DFT results

According to optB88-vdW//rev-vdW-DF2, MoCl₄* → MoCl₃* + Cl* on Mo(110) precovered with 5.3 Cl/nm² (surface cell area 1.12 nm²) (remark: the same calculation in rev-vdW-DF2 missed its lab check on clean surfaces' barriers; the layer rearranges into a higher form than its reference, and a lower one may exist; it may split as it lands; further bonds break past the saddle) has a forward activation barrier from the adsorbed reactant of 0.71 eV. At the RPBE//rev-vdW-DF2 level, the dissociation of adsorbed CF₃CO into adsorbed CF₂CO and F on Ru(0001) shows a forward activation barrier from the adsorbed reactant of 0.87 eV. According to RPBE//rev-vdW-DF2, the reaction cyclo[CH(O)CH2CH2CHCHCH2CH2CH]* → cyclo[CCH2CH2CHCH(O)CH2CH2CH]* + H* on Ir(211) has a forward activation barrier from the adsorbed reactant of 0.12 eV. According to RPBE//rev-vdW-DF2, CHCCHCO* → CHCCH* + CO* on Rh(111) has a forward activation barrier from the adsorbed reactant of 0.49 eV and a TS energy vs. gas-phase reactant of -2.11 eV.